| compound | space group | theory | r2SCAN Reuss-averaged bulk modulus at room temperature [GPa] |
|---|---|---|---|
| strontium zinc tin nitride (Sr4Zn2Sn3N8) | No. 164 | r²SCAN+rVV10, Reuss's bound at 300 K | 134 |